Compound  Space group  Functional  Birefringence  Index of refraction  observed
B-type Dy$_2$O$_3$  -  r2SCAN0, of the electrons alone, at long wavelengths  0.036  1.934  refractive index = 2.035 (B-type, at 589 nm, only one index listed)
plagionite (Pb$_5$Sb$_8$S$_{17}$)  -  r2SCAN, of the electrons alone, at long wavelengths  0.568  3.173  -
Ag2Al2Te3Se  C2  HSEsol, of the electrons alone, at long wavelengths  0.038  2.647  -
tetragonal Li$_2$TeO$_4$  #91  r2SCANh, of the electrons alone, at long wavelengths  0.028  1.745  -
triclinic yttrium zirconium oxide YZr$_5$O$_{12}$  #1  HSE06, on the structure from r2SCAN, of the electrons alone, at long wavelengths  0.266  2.228  -
AgMgGaSe3  Cm  r2SCAN, of the electrons alone, at long wavelengths  0.061  2.511  -
monoclinic strontium calcium gallium oxide SrCaGa$_4$O$_8$  #4  r2SCAN, of the electrons alone, at long wavelengths  0.040  1.795  -
monoclinic BaCrTeO$_6$  #5  HSE06, on the structure from r2SCAN, of the electrons alone, at long wavelengths  0.283  1.927  -
LiScSi$_2$O$_6$ clinopyroxene  #15  HSE06, of the electrons alone, at long wavelengths  0.011  1.687  refractive index = 1.71 (spodumene type, at 589 nm, middle principal value)
cubic Co$_3$Al$_2$Si$_3$O$_{12}$  #230  HSE06, on the structure from r2SCAN+U, of the electrons alone, at long wavelengths  0.000  1.841  -
trigonal titanium tin oxide Ti$_2$SnO$_6$  #162  r2SCAN, of the electrons alone, at long wavelengths  0.272  2.378  -
cubic BaSnO3  Pm-3m  r2SCANh, of the electrons alone, at long wavelengths  0.000  2.025  refractive index = 1.92 (single crystal, at 1800 nm, melt-grown)